First-principles data

At the PBEsol level, In on Si's site near Si on Co's site in CoSi2 (Fm-3m) (remark: not checked against measurements) shows a formation energy relative to that of In on Co's site of -0.32 eV.